Computed values

Formula & Space group & Case & Theory & Remark & Electron effective mass [m_e] & experiment \\
\hline
InGaAlN3 & P3m1 & - & GGA-PBE & - & 0.12 & - \\
PbBr2 & Pnma & sheet, 2 layers & rev-vdW-DF2 & - & 0.32 & - \\
F12 Mn1 Sb2 & P1̄, no. 2 & - & r2SCAN+rVV10 & - & 0.71 & - \\
Cl3 F12 I1 & Cm, no. 8 & - & LDA & doubtful & 3.82 & - \\
2H-WTe₂ & P6₃/mmc, no. 194 & 2D slab, 2 layers & rev-vdW-DF2 & - & 0.46 & - \\
Ge2 N4 O1 S1 Si2 & Cm, no. 8 & - & GGA-PBE & - & 0.39 & - \\
BiSbI6 & R3 & - & PBE+D3(BJ) & - & 0.50 & - \\
Ga2BAl3As6 & P31m & - & mBJ & - & 0.14 & - \\
Zr2SnPtS8 & C2/m & sheet, 2 layers & r2SCAN+D3(BJ) & doubtful & 0.47 & - \\
Ge1 O8 Si1 Sn2 & C2/m, no. 12 & - & GGA-PBEsol & - & 0.20 & - \\
Cd2 Mg3 S8 Zn3 & Cmm2, no. 35 & - & r²SCAN & - & 0.22 & - \\
AlGaP2 & Cm & - & r²SCAN & doubtful & 0.27 & - \\
alpha-cristobalite SiO₂ & P4₁2₁2, no. 92 & - & GGA-PBEsol & - & 0.54 & SiO2 (amorphous): electron mass 0.5 m_e (film, tunnelling effective mass, thermally grown thin oxide, Fowler-Nordheim tunnelling) \\
YZnSiN3 & Cc & - & GGA-PBE & - & 0.64 & - \\
Sn2BiSb3Te8 & Pm & sheet, 2 layers & rev-vdW-DF2 & - & 0.10 & - \\
Cs1 F6 K1 Mg2 & Fm3̄m, no. 225 & - & GGA-PBEsol & - & 0.47 & - \\